Q: What does DFT-r2SCAN give for the CdBeGe2P4 (001) surface [I-4, no. 82] (top layer a half-occupied layer of CdGe, then 2 P, from the bulk band edges)?
A: The CBM depth below vacuum is 3.32 eV.

Task: estimate the r2SCAN+U result for the (001) surface of Sr3Fe2O5Cl2 [I4/mmm] (ending in Cl over Sr, from the bulk band edges).
Answer: CBM depth below vacuum 3.35 eV

Q: What does DFT-HSE06 give for the NbHfO4 (100) surface [I41md, no. 109] (top layer O, then HfNbO2, from the bulk band edges)?
A: The CBM depth below vacuum is 3.54 eV.

Q: What does DFT-HSE06 give for the RuGaCa2O6 (10-1) surface [P21/c, no. 14] (top layer a half-occupied layer of O, then a half-occupied layer of O and O, from the bulk band edges)?
A: The CBM depth below vacuum is 4.78 eV.

Task: estimate the DFT-HSE06 result for the Al4P6S18 (001) surface [C2, no. 5] (top layer 9 S, then 3 P, from the bulk band edges).
Answer: CBM depth below vacuum 3.66 eV

Q: What does DFT-HSE06 give for the wolframite-type TaScO4 (001) surface [P2/c, no. 13] (top layer O, then O and ScTa, from the bulk band edges)?
A: The CBM depth below vacuum is 2.40 eV.

Q: What does r2SCAN+rVV10 give for the BiAlCdTe (11-20) surface [R3m, no. 160] (top layer BiAlCdTe, then BiAlCdTe, from the bulk band edges)?
A: The CBM depth below vacuum is 4.39 eV.

Task: estimate the DFT-HSE06 result for the (0001) surface of ScAlCO [R-3m] (ending in half a plane of Sc over O, from the bulk band edges).
Answer: CBM depth below vacuum 1.58 eV

Task: estimate the DFT-r2SCAN result for the ZnYPO (10-14) surface [R-3m, no. 166] (top layer ZnO, then P, from the bulk band edges).
Answer: CBM depth below vacuum 2.69 eV

Task: estimate the DFT-HSE06 result for the Mn2BaF6 (10-10) surface [P-31m, no. 162] (top layer 2 F, then Mn, from the bulk band edges).
Answer: CBM depth below vacuum 1.72 eV

Q: What does DFT-HSE06 give for the Sc2Se2S (10-1) surface [C2/m, no. 12] (top layer Sc2Se2S, then Sc2Se2S, from the bulk band edges)?
A: The CBM depth below vacuum is 4.28 eV.

Task: estimate the DFT-r2SCAN result for the (001) surface of Fe2InO4 [P2/c] (ending in half a plane of In over O, from the bulk band edges).
Answer: CBM depth below vacuum 4.73 eV